DFT results

α-cristobalite SiO₂(101) surface with 4.9 single silanol groups per nm², band of the antisymmetric deformation of CH3 bonded to N (12 modes per cell) at the reacting site after the step O-H* + HfCp(NMe2)3 → O-Hf(NMe2)3* + CpH, 1.6 nm² cell
functional: DFT (PBEsol)
remark: not checked against measurements; the product may have lower forms; rough, from few k-points
IR intensity per cell summed over both in-plane directions: 95 km/mol

(0001)-oriented β-Si₃N₄ with 6.0 NH₂ and 6.0 NH surface species per nm², band of the twist of NH2 bonded to Hf and Si (mixed with the wag of NH2 bonded to Hf and Si; the higher in wavenumber of 2 such; one mode per cell) at the reacting site before the step N-H* + N-Hf(NH2)3* → (N)2Hf(NH2)2* + NH3 (earlier: HfCl4 binds at N-H and loses Cl as HCl, then NH3 replaces the grafted group's Cl with NH2, releasing HCl (three times)), 1.5 nm² cell
functional: rev-vdW-DF2
remark: not checked against measurements
IR intensity per cell with the field normal to the surface: 1.7 km/mol

(NH₂ + H)/Si(100)-(2×1) with one pair on every dimer and all pairs oriented alike along the row, band of the bend of SiH bonded to three Si (mixed with the wag of NH2 bonded to Si; 2 modes per cell) at the reacting site after the step N-H* + SiMe3(NMe2) → N-SiMe3* + HNMe2, 1.2 nm² cell
functional: DFT (PBEsol)
remark: not checked against measurements; the product may have lower forms
IR intensity per cell with the field normal to the surface: 1.6 km/mol

clean p(2×2)-reconstructed Ge(100) surface with asymmetric dimers, band of the rock of CH3 bonded to Si (the highest in wavenumber of 3 such; 3 modes per cell) at the reacting site after the step SiMe3(NMe2) → SiMe3* + NMe2*, 1.3 nm² cell
functional: r2SCAN+rVV10
remark: not checked against measurements; the product may have lower forms
IR intensity per cell with the field normal to the surface: 60 km/mol

amorphous InGaZnO4 with 6.9 OH per nm², band of the Al-O stretch of O bonded to Al, Ga and Zn (mixed with the skeletal bend at Ga bonded to five O; one mode per cell) at the reacting site before the step O-AlMe(OiPr)* + H2O → O-Al(OH)(OiPr)* + CH4 (earlier: AlMe2(OiPr) monomer binds at O-H and loses Me as CH4), 1.2 nm² cell
functional: DFT (PBEsol)
remark: not checked against measurements; one small patch, and a learned potential made the glass; rough, from few k-points
IR intensity per cell summed over both in-plane directions: 110 km/mol

clean Ru(0001) surface, band of the Si-C stretch of CH3 bonded to Si (one mode per cell) at the reacting site before the step SiMe3* → SiMe2* + Me* (earlier: SiMe3(NMe2) dissociates at its bond to NMe2), 1.0 nm² cell
functional: r2SCAN+rVV10
remark: not checked against measurements
IR intensity per cell with the field normal to the surface: 2.0 km/mol

hydroxylated m-HfO₂(1̄11) with 2.3 terminal and 2.3 bridging OH groups per nm², band of the bend of OH bonded to two Hf (the higher in wavenumber of 2 such; one mode per cell) at the reacting site after the step O-H* + MoF6 → O-MoF5* + HF, 1.3 nm² cell
functional: r2SCAN+rVV10
remark: not checked against measurements; other bonds also changed, which the equation doesn't show; the product may have lower forms
IR intensity per cell with the field normal to the surface: 2.1 km/mol